S6 Se1 Sn4 Te1 [C2, monoclinic], (1,1) superlattice; PET-OMat-S+D3(BJ) (machine-learned potential) (remark: doubtful: it relaxed to a cell whose proportions differ from the given one's by over 8%); shear modulus (Hill average): 11.44 GPa; Young's modulus (Hill average): 28.35 GPa; Poisson's ratio (Hill average): 0.239; longitudinal speed of sound in a polycrystal: 2.796 km/s; transverse speed of sound in a polycrystal: 1.637 km/s; elastic Debye temperature: 177.3 K
LaLuO3 (lanthanum lutetium oxide) [P3m1, trigonal]; MACE-MPA-0 (machine-learned potential); volume: 14.7 Å³ per atom